## clean Si(100) surface with the p(2×2) buckled-dimer reconstruction, recoil ejection of Si from the surface, kick 50° from the outward normal at a random open azimuth to the Si atom, which has 3 Si-Si bonds to the surface and is outermost, 1.18 nm² cell at 0 K, one trajectory after a recoil of 14.27 eV
r2SCAN molecular dynamics results
sphere-integrated magnetic moment on the Si after 8.31 fs: 0.00 Bohr magnetons
sphere-integrated magnetic moment on the Si after 17.1 fs: 0.07 Bohr magnetons
sphere-integrated magnetic moment on the Si after 26.47 fs: 0.00 Bohr magnetons
sphere-integrated magnetic moment on the Si after 37.39 fs: 0.26 Bohr magnetons
sphere-integrated magnetic moment on the Si after 50.84 fs: 0.34 Bohr magnetons
sphere-integrated magnetic moment on the Si after 69.37 fs: 0.39 Bohr magnetons